We ran r²SCAN on interstitial F at the metastable form of the Σ5 (310)[001] symmetric tilt grain boundary in θ-CuAl2 (1 solute atom per 0.91 nm²) (remark: not checked against measurements) and found that its energy of the solute at its most stable segregation site minus that at an interstitial site in bulk CuAl2 is -0.78 eV.

When interstitial N at the metastable form of the coincidence interface of Al-terminated θ-CuAl2(001) with N-terminated WC-type TaN(0001) (one impurity atom per 1.08 nm², near-coincidence match of 3:15 surface cells, in-plane rotation 15°, misfit accommodated by straining TaN 0.1% and -3.7%) is calculated with GGA-PBEsol (remark: not checked against measurements; an idealized interface, with no sites tried inside the TaN; the clean interface may be only metastable; a lower structure may exist), the energy of the solute at its most stable segregation site minus that at an interstitial site in bulk CuAl2 is -0.28 eV.